Bi2RhSe4Br [C2/m]; r2SCAN+rVV10; computed band gap of the monolayer 1.22 eV; computed smallest direct gap of the isolated layer 1.27 eV; computed single-layer band gap including spin-orbit interaction 1.09 eV
HfTeS [P3m1, No. 156]; hybrid DFT (HSE06); computed band gap of the monolayer 0.46 eV
BaBi2F12 [P-1]; hybrid DFT (HSE06); computed band gap of the monolayer 5.21 eV
thallium(I) oxide [R-3m, No. 166]; r2SCAN+rVV10; computed band gap of the monolayer 1.17 eV; computed smallest direct gap of the isolated layer 1.17 eV; computed single-layer band gap including spin-orbit interaction 1.03 eV